Calculated properties

| compound | system | theory | remark | result |
|---|---|---|---|---|
| Re–Hg pair (neutral atoms, isolated) | head-on approach along the lowest potential curve found, at the stated c.m. energy | scalar-relativistic MP2 | not checked against measurements; lacks spin-orbit coupling, which matters here; less sure, as one determinant describes the pair poorly | classical turning point at 10 eV 1.871 Å; classical turning point at 30 eV 1.583 Å |
| an isolated pair of neutral Kr and Ru atoms | lowest electronic state found, head-on collision, by centre-of-mass energy | scalar-relativistic CCSD(T) | not checked against measurements | classical turning point at 3 eV 1.984 Å; classical turning point at 10 eV 1.691 Å; classical turning point at 30 eV 1.425 Å; classical turning point at 100 eV 1.143 Å; classical turning point at 300 eV 0.901 Å; classical turning point at 1000 eV 0.647 Å |